{"formula": "MoO5Zn3", "sg": "P3", "xc": "DFT (r2SCAN)", "ΔE_f [eV/atom]": -1.76}
{"formula": "IrNi2O5", "sg": "Cc", "xc": "r2SCAN+U", "ΔE_f [eV/atom]": -0.99}
{"formula": "NO5Ta", "sg": "Pnma", "xc": "r2SCAN+rVV10", "ΔE_f [eV/atom]": -1.65}
{"formula": "Na2CdTe2", "sg": "Ibam", "xc": "r2SCAN+rVV10", "ΔE_f [eV/atom]": -0.86}
{"formula": "Cu3Ge2Sb5", "sg": "R-3m", "xc": "r2SCAN+rVV10", "ΔE_f [eV/atom]": 0.04}
{"formula": "FeN", "sg": "P42/mmc", "xc": "DFT (r2SCAN)", "ΔE_f [eV/atom]": 0.11}
{"formula": "S5W2", "sg": "P3m1", "xc": "r2SCAN+rVV10", "ΔE_f [eV/atom]": -0.76}
{"formula": "Al3In2MnO12Sc2", "sg": "P-6m2", "xc": "DFT (r2SCAN)", "ΔE_f [eV/atom]": -2.90}